| crystal | space group | method | remark | theoretical bandgap energy [eV] |
|---|---|---|---|---|
| Dy10TiSi9O34 | Cm | DFT-HSE06 | 4f levels left out | 4.90 |